First-principles data

When monoclinic Zn2Sn2Sb3As in C2, no. 5 is calculated with r²SCAN+rVV10, the 1D u_rms(Zn) at 298 K is 0.122 Å, the 1D u_rms(Sn) at 298 K is 0.107 Å, the 1D u_rms(Sb) at 298 K is 0.106 Å and the 1D u_rms(As) at 298 K is 0.104 Å. We ran r2SCAN on monoclinic Cu2CdSiSeS3 in Cm, no. 8 and found that its 1D u_rms(Cu) at 298 K is 0.129 Å, its 1D u_rms(Cd) at 298 K is 0.123 Å, its 1D u_rms(Si) at 298 K is 0.085 Å, its 1D u_rms(Se) at 298 K is 0.097 Å and its 1D u_rms(S) at 298 K is 0.096 Å.